DFT results

With optPBE-vdW, we obtain for a neutral vacant platinum site in Fe3PtPd2 (Cmmm) (36 atoms per supercell, pure elements as reference) (remark: doubtful: it includes the strain energy of another functional's geometry) an E_f of 1.89 eV. Calculations on a neutral manganese-on-germanium antisite in TiMnCoGe (F-43m) (32 atoms per supercell, pure elements as reference) with r2SCAN meta-GGA (remark: doubtful) yield an E_f of 1.27 eV.